Simulation summary

Calculations on cubic TiY$_3$O [#221] (on the lattice of Y3ZrO) with DFT-PBEsol yield a compression modulus of 66 GPa.